Calculated properties

## tetragonal Sr2ZrSnO6 in P4/mbm, no. 127
DFT-LDA results
remark: doubtful: it includes the strain energy of another functional's geometry
relative energy E_rel (reference: I4/m ordering): 9.878 meV per atom